## 4Hb-TaS2 in #194, vanadium at the tantalum position (site 1 of 2), substitution level 1/12
SevenNet-l3i5 (machine-learned potential) results
remark: doubtful: it includes the strain energy of another functional's geometry
substitution energy: 0.4 eV

## YPdAs in #157, germanium at the arsenic position (next to 3 Pd and 6 Y), substitution level 1/9
PBEsol results
remark: doubtful
substitution energy: 0.8 eV

## Np4AsP3 in Im-3m
MACE-MPA-0 (machine-learned potential) results
volume: 20 Å³/atom

## Y2SnC in R-3m, neutral H interstitial, 28-atom cell, from the pure elements
r²SCAN results
formation energy: -0.2 eV

## Sn3Cu2Ag in #167
AM05 results
density of states within about 0.4 eV of the Fermi level: 0.358 states/eV per atom

## Ga4BAs4Sb (11-20) surface in #160, 3.9 Å thin film
HISS results
electron affinity: 3.6 eV

## Fe2Pt in I41/amd
MACE-MPA-0 (machine-learned potential) results
volume: 13 Å³/atom

## TiCuAl3 in #156
PBEsol results
volume: 16 Å³/atom